Simulation summary

BiMnVO5 (space group P-1, no. 2); r2SCAN+U; V NQCC (absolute value): 1.84 MHz; highest V NQR frequency: 0.383 MHz
Cs2CaNb2O7 (space group I4/mmm, no. 139); r2SCAN meta-GGA; electron DOS effective mass: 1.1 m0; Nc at 300 K: 2.9e+19 cm⁻³; energy separation between the two lowest conduction bands: 0.09 eV; effective mass of a hole (m*h): 3.2 m0; density of states effective mass of holes: 8.4 m0; effective density of states for holes at T = 300 K: 6.1e+20 cm⁻³
Li5AlS4 (space group Pmmn, no. 59); r2SCAN meta-GGA; hole effective mass along a: 0.65 m0; hole mass parallel to the c-axis: 3.0 m0; mh* (∥ b): 7.7 m0
Y5IrS4 (space group I4/mmm, no. 139); r2SCAN meta-GGA; Y 4d PDOS at EF (states/eV/Y atom): 0.64; Ir 5d PDOS at EF (states/eV/Ir atom): 0.21; S 3p PDOS at EF (states/eV/S atom): 0.057
MnCoRh2 (space group P4/mmm, no. 123); r2SCAN meta-GGA; formation enthalpy: -0.2 eV per atom
Ni15CuZn4 (space group P4/mmm); r2SCAN meta-GGA; magnetic moment per atom: 0.4 Bohr magnetons per atom
CeCdCl6 (space group C2/m, no. 12); r2SCAN+rVV10; effective density of states for holes at T = 300 K: 2.7e+20 cm⁻³; E(VB) − E(VB−1): 0.00 eV
ThPd6Hg (space group P4/mmm, no. 123); r2SCAN meta-GGA; intraband plasma frequency: 3.96 eV; rms band velocity at the Fermi level: 5.35 ×10⁵ m/s; λ × ρ0: 18.3 ×10⁻¹⁶ Ω m²; lowest Drude plasma frequency: 3.22 eV; largest principal plasma frequency: 4.28 eV; ρλ along the most favorable axis: 15.2 ×10⁻¹⁶ Ω m²
K3AgNp2Se6 (space group C2/m); r2SCAN+rVV10; principal component of the electric field gradient at the silver site: 2.03 ×10²¹ V/m²; electric field gradient asymmetry η at the silver nucleus: 0.40
ordered BaAu3Ge0.5Si0.5 (space group C2/m, no. 12); r2SCAN meta-GGA; cell volume per atom: 24 Å3/atom
Ba3Mn2ScO9 (space group P-3m1, no. 164); r2SCAN+U; cell volume per atom: 13 Å3/atom
Pd4Te3Br4 (space group P-1, no. 2); r2SCAN+rVV10; number of 4p electrons per bromine atom in filled states: 5.4; occupied Br 4p band centre relative to the VBM: -2.74 eV